Calculated properties

Within HISS, a (100) slab of FeIrPt6 (I4/mmm) (9.6-Å-thick slab) is found to have a DOS within ~0.2 eV of E_F of 0.436 states/eV per atom, a spin polarization around the Fermi energy of -17.20 % and a largest single-site spin moment (m_max) of 3.851 μB.

Within r2SCAN meta-GGA, CeFe2P2 (I4/mmm) is found to have a DOS within ~0.2 eV of E_F of 0.634 states/eV per atom.

Within r2SCAN meta-GGA, a (100) slab of WMoCr (P4/nmm) (7.6-Å-thick slab) is found to have a DOS within ~0.2 eV of E_F of 0.830 states/eV per atom.

Within BEEF-vdW, a (11-20) slab of Y4InSnC2 (P-6m2) (8.9-Å-thick slab) (remark: doubtful) is found to have a DOS within ~0.2 eV of E_F of 0.562 states/eV per atom.

A (110) slab of In2GeSTe2 (I4mm) (5.9-Å-thick slab) was studied in r2SCAN meta-GGA (remark: doubtful), where its DOS within ~0.2 eV of E_F equals 0.354 states/eV per atom.

The (110) surface of La2AsSe (P4/mmm) (6.1 Å film) was studied in DFT (PBEsol), where its DOS within ~0.2 eV of E_F equals 0.511 states/eV per atom.

The (11-20) surface of Ni3CuAl3 (R3m) (4.0 Å film) was studied in DFT-LDA, where its DOS within ~0.2 eV of E_F equals 1.044 states/eV per atom, its spin polarization around the Fermi energy equals -38.65 % and its largest single-site spin moment (m_max) equals 0.649 μB.

A (110) slab of HfZr2Zn3 (P4/mmm) (11.6-Å-thick slab) was studied in vdW-DF-C09, where its DOS within ~0.2 eV of E_F equals 0.870 states/eV per atom.